Computed values

tantalum nitride (Fm-3m, No. 225), substrate-free layer, 1.76 nm thick, parallel to the (100) plane, 8-layer slab
functional: r2SCAN
remark: not checked against measurements
energy per atom relative to the bulk crystal at 0 K: 0.014 eV per atom
energy relative to bulk, normalised to the nominal surface area (T = 0 K): 0.19 J/m^2

Al₃Ir (P6₃/mmc, No. 194), isolated [10-10] nanowire with a diameter of 0.46 nm, made, 8-atom Al₆Ir₂ repeat unit
functional: r2SCAN
remark: not checked against measurements; partly reconstructed from the ideal cut; magnetic here, unlike the bulk, perhaps spuriously
energy per atom relative to the bulk crystal at 0 K: 1.523 eV per atom
energy relative to bulk, normalised to the nominal surface area (T = 0 K): 1.83 J/m^2

osmium monosilicide (Pm-3m, No. 221), isolated [100] nanowire with a diameter of 0.94 nm, made, 16-atom Os₈Si₈ repeat unit
functional: r2SCAN
remark: not checked against measurements; magnetic here, unlike the bulk, perhaps spuriously
energy per atom relative to the bulk crystal at 0 K: 0.830 eV per atom
energy relative to bulk, normalised to the nominal surface area (T = 0 K): 2.45 J/m^2

purple plague (Fm-3m, No. 225), isolated [110] nanowire with a diameter of 0.57 nm, made, 6-atom Al₄Au₂ repeat unit
functional: PBEsol on rescaled r2SCAN geometries
remark: not checked against measurements; partly reconstructed from the ideal cut; run without spin, though it may be magnetic
energy per atom relative to the bulk crystal at 0 K: 1.164 eV per atom
energy relative to bulk, normalised to the nominal surface area (T = 0 K): 1.47 J/m^2